DFT results

Q: What does DFT-PBEsol give for elemental silicon (No. 227) (under (110)[001] shear, all other stress components relaxed)?
A: The true shear stress at a shear strain of 1.4% is 1.03 GPa, the true shear stress at a shear strain of 3.5% is 2.58 GPa, the true shear stress at a shear strain of 7% is 5.12 GPa, the true shear stress at a shear strain of 10.5% is 7.52 GPa, the true shear stress at a shear strain of 14% is 9.74 GPa and the true shear stress at a shear strain of 17.5% is 11.7 GPa.

Task: estimate the DFT-PBEsol result for carbon (No. 227) (under (110)[11̄0] shear, all other stress components relaxed).
Answer: true shear stress at a shear strain of 42% 131.3 GPa, true shear stress at a shear strain of 45.5% 130.5 GPa and true shear stress at a shear strain of 49% 122.7 GPa

Q: What does DFT-PBEsol give for GaN (P63mc) (wurtzite structure, in shear on (10-10) along [0001], other stresses relaxed)?
A: The true shear stress at a shear strain of 21% is 18.2 GPa, the true shear stress at a shear strain of 24.5% is 20.7 GPa, the true shear stress at a shear strain of 28% is 22.9 GPa and the true shear stress at a shear strain of 31.5% is 24.7 GPa.

Task: estimate the RPBE result for elemental tantalum (No. 229) (under (123)[111̄] shear, all other stress components relaxed) (remark: the structure may change to another form before the highest stress).
Answer: true shear stress at a shear strain of 24.5% 8.95 GPa, true shear stress at a shear strain of 25.4% 8.71 GPa and true shear stress at a shear strain of 26.2% 8.18 GPa

Q: What does DFT-r2SCAN give for iridium (No. 225) (sheared along [112̄] on the (111) plane with hydrostatic pressure held at 8 GPa, remaining stresses relaxed, stress and strain referenced to the hydrostatically compressed crystal)?
A: The true shear stress at a shear strain of 1.4% is 3.13 GPa, the true shear stress at a shear strain of 3.5% is 7.66 GPa, the true shear stress at a shear strain of 7% is 14.2 GPa and the true shear stress at a shear strain of 10.5% is 19.2 GPa.

Q: What does RPBE give for aluminium nitride (No. 186) (wurtzite-type, sheared along [1̄21̄0] on (101̄0) with the remaining stresses relaxed to zero)?
A: The true shear stress at a shear strain of 21% is 17.8 GPa, the true shear stress at a shear strain of 23.1% is 18.0 GPa, the true shear stress at a shear strain of 24.5% is 17.9 GPa, the true shear stress at a shear strain of 26.2% is 17.5 GPa and the true shear stress at a shear strain of 28% is 16.7 GPa.

Q: What does RPBE give for zirconium(IV) oxide (No. 137) (tetragonal structure, in shear on (011) along [100], other stresses relaxed) (remark: the crystal gave way at the first strain)?
A: The true shear stress at a shear strain of 0.35% is -0.25 GPa.

Q: What does RPBE give for an ordered alloy with Al on 1 of 4 Ga sites in GaAs (F-43m) (neutral Ga3AlAs4 cell of symmetry P-43m, in shear on (111) along [11-2], other stresses relaxed)?
A: The true shear stress at a shear strain of 21% is 4.65 GPa, the true shear stress at a shear strain of 24.5% is 5.02 GPa, the true shear stress at a shear strain of 28% is 5.23 GPa, the true shear stress at a shear strain of 31.5% is 5.33 GPa, the true shear stress at a shear strain of 35% is 5.29 GPa and the true shear stress at a shear strain of 38.5% is 5.17 GPa.